According to TASK, N_O + F near the interface of amorphous SiO$_{2}$ on amorphous InGaZnO$_{4}$ (z = 6.5 Å into amorphous InGaZnO$_{4}$, with z = 0 at interface 1) (remark: one site in one model; a metastable level in HSE06; includes a wider rearrangement of the stack; an unsure charge correction; the same calculation in HSE06 missed its lab check) has a transition level above valence band of amorphous InGaZnO4 (+6/+5) of 1.02 eV.